An O atom (bonded to 3 Ga; 3.03 Å from the defect) at an O vacancy with one H 2.5 Å away (charge -1; as H on metal; the missing O was bonded to 2 Ga and 1 Zn; the metals nearest to the vacant site are Ga at 1.4 Å, Zn at 1.6 Å, Ga at 2.9 Å, Ga at 3.4 Å and Zn at 3.4 Å) in non-crystalline In–Ga–Zn oxide with [In]:[Ga]:[Zn] = 2:3:1 was studied in r2SCAN (remark: not checked against measurements; a learned potential made the glass; metals trap two of the electrons, and in HSE06 such forms are almost never as stable as charge +1; without the cell's charged background, about 0.2 eV higher per unit of positive charge; with the core hole its sign may differ), where its ΔEB(O 1s, initial state) with respect to the pristine-film O average equals -0.21 eV and its initial-state O 1s core-level binding energy shift relative to the same atom in the defect-free structure equals -0.50 eV.
An O atom (neighbours Zn at 1.87 Å (which has 4 O), Ga at 1.90 Å (3 O), In at 2.04 Å (5 O); 3.27 Å from the defect) at an O vacancy (charge 0; the missing O was bonded to 2 Ga and 1 Zn; nearest metals Zn at 1.6 Å, Ga at 1.7 Å, Ga at 2.3 Å, Ga at 2.8 Å and Zn at 3.7 Å) in non-crystalline In–Ga–Zn oxide with [In]:[Ga]:[Zn] = 1:2:1 was studied in r2SCAN (remark: not checked against measurements; a learned potential made the glass; with the core hole its sign may differ), where its ΔEB(O 1s, initial state) with respect to the pristine-film O average equals -0.17 eV and its initial-state O 1s core-level binding energy shift relative to the same atom in the defect-free structure equals -0.42 eV.